First-principles data

formula & symmetry & case & functional & density of states within about 0.2 eV of the Fermi level [states/eV per atom] & energy relative to the unstrained cell [meV/atom] & uniaxial stress, positive in tension [GPa] \\
\hline
Cu$_5$Pd$_3$ & Cmmm & +1.6% uniaxial strain along [001] & r²SCAN & 0.362 & 0.548 & 0.863 \\